[LAK on r²SCAN geometries] InGaZnO4 in the amorphous phase, Ga atom (bonded to 5 O; 3.80 Å from the defect) at interstitial H (charge -1; as H on metal; nearest metals Zn at 1.6 Å, Ga at 1.7 Å, Zn at 3.0 Å, Zn at 3.2 Å and Ga at 3.3 Å) (remark: such values missed their lab check; a learned potential made the glass; usually not the lowest form at this charge): ⁷¹Ga quadrupolar coupling constant C_Q = 8.0 MHz